Simulation summary

- diamond(111), with one H on each top C atom, after replacing 13.7 H per nm² by F, surface unit cell of 0.88 nm²: HSE06//r2SCAN+rVV10 (remark: r2SCAN+rVV10 missed its lab check on level shifts) shift of the vacuum level from the unmodified surface (against the potential deep in the slab) 3.93 eV